At the Boltzmann equation in r2SCAN+rVV10, with Zn's mass set to 9 level, ZnAlAsSe [R3m] (temperature: 300, grain: 20, mass of: Zn, mass: 9.0) shows an orientation-averaged phonon thermal conductivity at 300 K from the Boltzmann transport equation using r²SCAN and a modified mass for one element of 45.13 W/(m K), a lattice thermal conductivity along the most conductive direction at 300 K (BTE, r2SCAN, atomic mass of one element changed) of 45.54 W/(m K), a κ_lat along the lowest-conductivity axis (T = 300 K, BTE, r²SCAN, mass of one atomic species changed) of 44.32 W/(m K), a ratio of maximum to minimum directional lattice thermal conductivity at 300 K from the Boltzmann transport equation with r2SCAN and an altered atomic mass for one element of 1.03, a direction-averaged κL at 300 K without isotope scattering (r2SCAN phonon BTE, modified atomic mass for one element) of 48.93 W/(m K) and a mean relative phonon linewidth at 300 K (BTE, r2SCAN, one element's mass changed) of 0.52 %.
At the Boltzmann equation in r2SCAN, with Li's mass set to 108 level, LiAlS2 [I-42d] (temperature: 300, mass of: Li, mass: 108.0) shows an orientation-averaged phonon thermal conductivity at 300 K from the Boltzmann transport equation using r²SCAN and a modified mass for one element of 6.45 W/(m K), a lattice thermal conductivity along the most conductive direction at 300 K (BTE, r2SCAN, atomic mass of one element changed) of 6.48 W/(m K), a κ_lat along the lowest-conductivity axis (T = 300 K, BTE, r²SCAN, mass of one atomic species changed) of 6.43 W/(m K), a ratio of maximum to minimum directional lattice thermal conductivity at 300 K from the Boltzmann transport equation with r2SCAN and an altered atomic mass for one element of 1.01, a direction-averaged κL at 300 K without isotope scattering (r2SCAN phonon BTE, modified atomic mass for one element) of 6.71 W/(m K) and a mean relative phonon linewidth at 300 K (BTE, r2SCAN, one element's mass changed) of 1.79 %.
According to Boltzmann equation in r2SCAN+rVV10, with Mo's mass set to 140, rhombohedral MoS2 (temperature: 300, mass of: Mo, mass: 140.0) has an orientation-averaged phonon thermal conductivity at 300 K from the Boltzmann transport equation using r²SCAN and a modified mass for one element of 70.16 W/(m K), a lattice thermal conductivity along the most conductive direction at 300 K (BTE, r2SCAN, atomic mass of one element changed) of 103.85 W/(m K), a κ_lat along the lowest-conductivity axis (T = 300 K, BTE, r²SCAN, mass of one atomic species changed) of 2.80 W/(m K), a ratio of maximum to minimum directional lattice thermal conductivity at 300 K from the Boltzmann transport equation with r2SCAN and an altered atomic mass for one element of 37.14, a direction-averaged κL at 300 K without isotope scattering (r2SCAN phonon BTE, modified atomic mass for one element) of 101.45 W/(m K) and a mean relative phonon linewidth at 300 K (BTE, r2SCAN, one element's mass changed) of 0.18 %.
According to Boltzmann equation in r2SCAN+rVV10, with S's mass set to 67, 2H-WS2 [P63/mmc] (temperature: 300, mass of: S, mass: 67.0) has an orientation-averaged phonon thermal conductivity at 300 K from the Boltzmann transport equation using r²SCAN and a modified mass for one element of 58.02 W/(m K), a lattice thermal conductivity along the most conductive direction at 300 K (BTE, r2SCAN, atomic mass of one element changed) of 85.47 W/(m K), a κ_lat along the lowest-conductivity axis (T = 300 K, BTE, r²SCAN, mass of one atomic species changed) of 3.12 W/(m K), a ratio of maximum to minimum directional lattice thermal conductivity at 300 K from the Boltzmann transport equation with r2SCAN and an altered atomic mass for one element of 27.40, a direction-averaged κL at 300 K without isotope scattering (r2SCAN phonon BTE, modified atomic mass for one element) of 60.42 W/(m K) and a mean relative phonon linewidth at 300 K (BTE, r2SCAN, one element's mass changed) of 0.19 %.
According to Boltzmann equation in r2SCAN, with Ir's mass set to 48, IrBO3 [R-3c] (temperature: 300, mass of: Ir, mass: 48.0) has an orientation-averaged phonon thermal conductivity at 300 K from the Boltzmann transport equation using r²SCAN and a modified mass for one element of 65.43 W/(m K), a lattice thermal conductivity along the most conductive direction at 300 K (BTE, r2SCAN, atomic mass of one element changed) of 65.83 W/(m K), a κ_lat along the lowest-conductivity axis (T = 300 K, BTE, r²SCAN, mass of one atomic species changed) of 64.64 W/(m K), a ratio of maximum to minimum directional lattice thermal conductivity at 300 K from the Boltzmann transport equation with r2SCAN and an altered atomic mass for one element of 1.02, a direction-averaged κL at 300 K without isotope scattering (r2SCAN phonon BTE, modified atomic mass for one element) of 66.33 W/(m K) and a mean relative phonon linewidth at 300 K (BTE, r2SCAN, one element's mass changed) of 0.34 %.
At the Boltzmann equation in r2SCAN, with Ge's mass set to 28.1 level, CdAl2GeP4 [I-42m] (temperature: 300, mass of: Ge, mass: 28.1) shows an orientation-averaged phonon thermal conductivity at 300 K from the Boltzmann transport equation using r²SCAN and a modified mass for one element of 21.48 W/(m K), a lattice thermal conductivity along the most conductive direction at 300 K (BTE, r2SCAN, atomic mass of one element changed) of 21.82 W/(m K), a κ_lat along the lowest-conductivity axis (T = 300 K, BTE, r²SCAN, mass of one atomic species changed) of 20.81 W/(m K), a ratio of maximum to minimum directional lattice thermal conductivity at 300 K from the Boltzmann transport equation with r2SCAN and an altered atomic mass for one element of 1.05, a direction-averaged κL at 300 K without isotope scattering (r2SCAN phonon BTE, modified atomic mass for one element) of 22.00 W/(m K) and a mean relative phonon linewidth at 300 K (BTE, r2SCAN, one element's mass changed) of 0.52 %.
At the Boltzmann equation in r2SCAN+rVV10, with Se's mass set to 127.6 level, Lu2SeS2 [Immm] (temperature: 300, mass of: Se, mass: 127.6) shows an orientation-averaged phonon thermal conductivity at 300 K from the Boltzmann transport equation using r²SCAN and a modified mass for one element of 7.31 W/(m K), a lattice thermal conductivity along the most conductive direction at 300 K (BTE, r2SCAN, atomic mass of one element changed) of 9.50 W/(m K), a κ_lat along the lowest-conductivity axis (T = 300 K, BTE, r²SCAN, mass of one atomic species changed) of 4.73 W/(m K), a ratio of maximum to minimum directional lattice thermal conductivity at 300 K from the Boltzmann transport equation with r2SCAN and an altered atomic mass for one element of 2.01, a direction-averaged κL at 300 K without isotope scattering (r2SCAN phonon BTE, modified atomic mass for one element) of 7.41 W/(m K) and a mean relative phonon linewidth at 300 K (BTE, r2SCAN, one element's mass changed) of 1.46 %.
At the Boltzmann equation in r2SCAN+rVV10, with Si's mass set to 105 level, AlSiHSe [P-3m1] (temperature: 300, mass of: Si, mass: 105.0) shows an orientation-averaged phonon thermal conductivity at 300 K from the Boltzmann transport equation using r²SCAN and a modified mass for one element of 5.84 W/(m K), a lattice thermal conductivity along the most conductive direction at 300 K (BTE, r2SCAN, atomic mass of one element changed) of 8.17 W/(m K), a direction-averaged κL at 300 K without isotope scattering (r2SCAN phonon BTE, modified atomic mass for one element) of 6.08 W/(m K), a mean relative phonon linewidth at 300 K (BTE, r2SCAN, one element's mass changed) of 2.77 %, a wave-like tunneling fraction of the lattice thermal conductivity at 300 K from the Boltzmann transport equation in r2SCAN with the mass of one element altered of 5.46 % and a four-phonon contribution to the total scattering rate of heat-carrying phonons at 300 K with one element's mass modified (BTE, r2SCAN) of 15.2 %.
At the Boltzmann equation in r2SCAN+rVV10, with In's mass set to 27 level, InAl3Sb4 [P-43m] (temperature: 300, mass of: In, mass: 27.0) shows an orientation-averaged phonon thermal conductivity at 300 K from the Boltzmann transport equation using r²SCAN and a modified mass for one element of 34.79 W/(m K), a lattice thermal conductivity along the most conductive direction at 300 K (BTE, r2SCAN, atomic mass of one element changed) of 34.79 W/(m K), a κ_lat along the lowest-conductivity axis (T = 300 K, BTE, r²SCAN, mass of one atomic species changed) of 34.79 W/(m K), a ratio of maximum to minimum directional lattice thermal conductivity at 300 K from the Boltzmann transport equation with r2SCAN and an altered atomic mass for one element of 1.00, a direction-averaged κL at 300 K without isotope scattering (r2SCAN phonon BTE, modified atomic mass for one element) of 35.57 W/(m K) and a mean relative phonon linewidth at 300 K (BTE, r2SCAN, one element's mass changed) of 0.24 %.
At the Boltzmann equation in r2SCAN, with Si's mass set to 58.7 level, RaSiO3 [P63/mmc] (temperature: 300, mass of: Si, mass: 58.7) shows an orientation-averaged phonon thermal conductivity at 300 K from the Boltzmann transport equation using r²SCAN and a modified mass for one element of 14.20 W/(m K), a lattice thermal conductivity along the most conductive direction at 300 K (BTE, r2SCAN, atomic mass of one element changed) of 33.62 W/(m K), a κ_lat along the lowest-conductivity axis (T = 300 K, BTE, r²SCAN, mass of one atomic species changed) of 4.49 W/(m K), a ratio of maximum to minimum directional lattice thermal conductivity at 300 K from the Boltzmann transport equation with r2SCAN and an altered atomic mass for one element of 7.49, a direction-averaged κL at 300 K without isotope scattering (r2SCAN phonon BTE, modified atomic mass for one element) of 14.71 W/(m K) and a mean relative phonon linewidth at 300 K (BTE, r2SCAN, one element's mass changed) of 2.15 %.
At the Boltzmann equation in r2SCAN, with Ca's mass set to 178.5 level, CaHfNi2Sb2 [I-42d] (temperature: 300, mass of: Ca, mass: 178.5) shows an orientation-averaged phonon thermal conductivity at 300 K from the Boltzmann transport equation using r²SCAN and a modified mass for one element of 5.31 W/(m K), a lattice thermal conductivity along the most conductive direction at 300 K (BTE, r2SCAN, atomic mass of one element changed) of 5.56 W/(m K), a κ_lat along the lowest-conductivity axis (T = 300 K, BTE, r²SCAN, mass of one atomic species changed) of 4.80 W/(m K), a ratio of maximum to minimum directional lattice thermal conductivity at 300 K from the Boltzmann transport equation with r2SCAN and an altered atomic mass for one element of 1.16, a direction-averaged κL at 300 K without isotope scattering (r2SCAN phonon BTE, modified atomic mass for one element) of 5.38 W/(m K) and a mean relative phonon linewidth at 300 K (BTE, r2SCAN, one element's mass changed) of 0.84 %.
According to Boltzmann equation in r2SCAN, with Sc's mass set to 88.9, ScGaO3 [P63cm] (temperature: 300, mass of: Sc, mass: 88.9) has an orientation-averaged phonon thermal conductivity at 300 K from the Boltzmann transport equation using r²SCAN and a modified mass for one element of 11.53 W/(m K), a lattice thermal conductivity along the most conductive direction at 300 K (BTE, r2SCAN, atomic mass of one element changed) of 12.44 W/(m K), a κ_lat along the lowest-conductivity axis (T = 300 K, BTE, r²SCAN, mass of one atomic species changed) of 11.08 W/(m K), a ratio of maximum to minimum directional lattice thermal conductivity at 300 K from the Boltzmann transport equation with r2SCAN and an altered atomic mass for one element of 1.12, a direction-averaged κL at 300 K without isotope scattering (r2SCAN phonon BTE, modified atomic mass for one element) of 11.67 W/(m K) and a mean relative phonon linewidth at 300 K (BTE, r2SCAN, one element's mass changed) of 2.13 %.
At the Boltzmann equation in r2SCAN, with Be's mass set to 65.4 level, ZnBeS2 [I-42d] (temperature: 300, mass of: Be, mass: 65.4) shows an orientation-averaged phonon thermal conductivity at 300 K from the Boltzmann transport equation using r²SCAN and a modified mass for one element of 29.44 W/(m K), a lattice thermal conductivity along the most conductive direction at 300 K (BTE, r2SCAN, atomic mass of one element changed) of 29.81 W/(m K), a κ_lat along the lowest-conductivity axis (T = 300 K, BTE, r²SCAN, mass of one atomic species changed) of 28.70 W/(m K), a ratio of maximum to minimum directional lattice thermal conductivity at 300 K from the Boltzmann transport equation with r2SCAN and an altered atomic mass for one element of 1.04, a direction-averaged κL at 300 K without isotope scattering (r2SCAN phonon BTE, modified atomic mass for one element) of 30.93 W/(m K) and a mean relative phonon linewidth at 300 K (BTE, r2SCAN, one element's mass changed) of 1.40 %.
According to Boltzmann equation in r2SCAN, with Mg's mass set to 65.4, zincblende MgS (temperature: 300, mass of: Mg, mass: 65.4) has an orientation-averaged phonon thermal conductivity at 300 K from the Boltzmann transport equation using r²SCAN and a modified mass for one element of 30.77 W/(m K), a lattice thermal conductivity along the most conductive direction at 300 K (BTE, r2SCAN, atomic mass of one element changed) of 30.77 W/(m K), a κ_lat along the lowest-conductivity axis (T = 300 K, BTE, r²SCAN, mass of one atomic species changed) of 30.77 W/(m K), a ratio of maximum to minimum directional lattice thermal conductivity at 300 K from the Boltzmann transport equation with r2SCAN and an altered atomic mass for one element of 1.00, a direction-averaged κL at 300 K without isotope scattering (r2SCAN phonon BTE, modified atomic mass for one element) of 34.09 W/(m K) and a mean relative phonon linewidth at 300 K (BTE, r2SCAN, one element's mass changed) of 1.22 %.
At the Boltzmann equation in r2SCAN+rVV10, with Nb's mass set to 50.9 level, Ru2NbIn [Fm-3m] (temperature: 300, mass of: Nb, mass: 50.9) (remark: without scattering by electrons) shows an orientation-averaged phonon thermal conductivity at 300 K from the Boltzmann transport equation using r²SCAN and a modified mass for one element of 18.86 W/(m K), a lattice thermal conductivity along the most conductive direction at 300 K (BTE, r2SCAN, atomic mass of one element changed) of 18.86 W/(m K), a κ_lat along the lowest-conductivity axis (T = 300 K, BTE, r²SCAN, mass of one atomic species changed) of 18.86 W/(m K), a ratio of maximum to minimum directional lattice thermal conductivity at 300 K from the Boltzmann transport equation with r2SCAN and an altered atomic mass for one element of 1.00, a direction-averaged κL at 300 K without isotope scattering (r2SCAN phonon BTE, modified atomic mass for one element) of 20.88 W/(m K) and a lattice thermal conductivity along the a axis at 300 K from the Boltzmann transport equation in r2SCAN with the atomic mass of one element changed of 18.86 W/(m K).
According to Boltzmann equation in r2SCAN+rVV10, with Be's mass set to 65.4, BeGa2GeN4 [I-42m] (temperature: 300, mass of: Be, mass: 65.4) has an orientation-averaged phonon thermal conductivity at 300 K from the Boltzmann transport equation using r²SCAN and a modified mass for one element of 63.73 W/(m K), a lattice thermal conductivity along the most conductive direction at 300 K (BTE, r2SCAN, atomic mass of one element changed) of 65.05 W/(m K), a κ_lat along the lowest-conductivity axis (T = 300 K, BTE, r²SCAN, mass of one atomic species changed) of 63.07 W/(m K), a ratio of maximum to minimum directional lattice thermal conductivity at 300 K from the Boltzmann transport equation with r2SCAN and an altered atomic mass for one element of 1.03, a direction-averaged κL at 300 K without isotope scattering (r2SCAN phonon BTE, modified atomic mass for one element) of 68.04 W/(m K) and a mean relative phonon linewidth at 300 K (BTE, r2SCAN, one element's mass changed) of 0.41 %.